First-principles data

Calculations on the exchange reaction MoH(O)$_2$Br(g) + AlH$_3$(g) → MoH$_2$(O)$_2$(g) + AlH$_2$Br(g) with PW6B95-D3(BJ)//ωB97X-D3(BJ) (remark: not checked against measurements) yield a 298 K enthalpy of the transition structure for elementary step 2 of 2 on the singlet PES relative to infinitely separated reactants of -130.0 kJ mol⁻¹.
Calculations on the vapor-phase conversion of RhCl(PF3) into RhH(GeH3)Cl(PF3) via GeH4 oxidative addition with ωB97M-V//ωB97X-D3(BJ) (remark: this method missed its lab check on activation energies; a lower saddle may exist) yield a TS enthalpy at 298 K vs. separated reactants (triplet path, step 2 of 2) of 62.2 kJ mol⁻¹.
With ωB97M-V//ωB97X-D3(BJ), we obtain for the exchange reaction Rh(CH$_2$CHCH$_2$)(CO)$_2$(g) + GeH$_4$(g) → RhH(CO)$_2$(g) + GeH$_3$CH$_2$CHCH$_2$(g) (remark: not checked against measurements) a 298 K enthalpy of the transition structure for elementary step 1 of 2 on the singlet PES relative to infinitely separated reactants of 7.9 kJ mol⁻¹.
With PBE0-D3(BJ)//ωB97X-D3(BJ), we obtain for the gas-phase ligand exchange Ir(hfac)(CO)2 + BH3 → IrH(CO)2 + BH2OC(CF3)(CHC(CF3)(O)) (hfac: hexafluoroacetylacetonate) (remark: not checked against measurements) a 298 K enthalpy of the transition structure for elementary step 2 of 2 on the singlet PES relative to infinitely separated reactants of -44.5 kJ mol⁻¹.
With CCSD(T)//ωB97X-D3(BJ), we obtain for the gas-phase insertion pathway from RhCl3 + GeH2 to Rh(GeH2Cl)Cl2 (remark: the same calculation in ωB97M-V missed its lab check on activation energies; a ground state's spin is unsure; its basis overbinds saddles with such heavy atoms, so the barrier is probably too low) a 298 K enthalpy of the transition structure for elementary step 2 of 2 on the singlet PES relative to infinitely separated reactants of -321.0 kJ mol⁻¹.
With r²SCAN-D4//ωB97X-D3(BJ), we obtain for the gas-phase ligand exchange NbI5 + Al(C2H5)3 → Nb(C2H5)I4 + Al(C2H5)2I (remark: not checked against measurements; one step's saddle wasn't found in DFT) a 298 K enthalpy of the transition structure for elementary step 1 of 2 on the singlet PES relative to infinitely separated reactants of -16.7 kJ mol⁻¹.
Calculations on the gas-phase ligand exchange Pt(CH2CHCH2)2 + GeH4 → PtH(CH2CHCH2) + GeH3CH2CHCH2 with ωB97M-V//ωB97X-D3(BJ) (remark: not checked against measurements) yield a 298 K enthalpy of the transition structure for elementary step 1 of 2 on the singlet PES relative to infinitely separated reactants of 30.4 kJ mol⁻¹.
With PBE0-D3(BJ)//ωB97X-D3(BJ), we obtain for the exchange reaction ReF$_6$(g) + BH$_3$(g) → ReHF$_5$(g) + BH$_2$F(g) (remark: not checked against measurements; strong spin-orbit coupling is left out) a transition-state enthalpy at 298 K relative to the separated reactants, doublet path, step 1 of 2 of 25.3 kJ mol⁻¹.
With r²SCAN-D4//ωB97X-D3(BJ), we obtain for the gas-phase ligand exchange Ir(acac)3 + BH3 → IrH(acac)2 + BH2OC(CH3)(CHC(CH3)(O)) (acac: acetylacetonate) (remark: not checked against measurements) a 298 K enthalpy of the transition structure for elementary step 1 of 2 on the singlet PES relative to infinitely separated reactants of 14.4 kJ mol⁻¹.
With PBE0-D3(BJ)//ωB97X-D3(BJ), we obtain for the exchange reaction WOCl$_4$(g) + In(CH$_3$)$_3$(g) → WO(CH$_3$)Cl$_3$(g) + In(CH$_3$)$_2$Cl(g) (remark: not checked against measurements) a 298 K enthalpy of the transition structure for elementary step 1 of 2 on the singlet PES relative to infinitely separated reactants of -17.2 kJ mol⁻¹.
With PW6B95-D3(BJ)//ωB97X-D3(BJ), we obtain for the gas-phase ligand exchange MoCp2Cl2 + AlCl3 → MoCpCl3 + AlCpCl2 (remark: not checked against measurements; spin-contaminated) a 298 K enthalpy of the transition structure for elementary step 2 of 2 on the singlet PES relative to infinitely separated reactants of 65.8 kJ mol⁻¹.
With ωB97M-V//ωB97X-D3(BJ), we obtain for the gas-phase oxidative addition Pt(acac)2 + CH4 → PtH(acac)2(CH3) (acac: acetylacetonate) (remark: this method missed its lab check on activation energies) a 298 K enthalpy of the transition structure for elementary step 1 of 2 on the singlet PES relative to infinitely separated reactants of 156.3 kJ mol⁻¹.
Calculations on the gas-phase ligand exchange Ru(CH3)Cp(CO)2 + AlCl3 → Ru(CH3)Cl(CO)2 + AlCpCl2 with PW6B95-D3(BJ)//ωB97X-D3(BJ) (remark: not checked against measurements; a lower saddle may exist) yield a 298 K enthalpy of the transition structure for elementary step 1 of 2 on the singlet PES relative to infinitely separated reactants of 45.4 kJ mol⁻¹.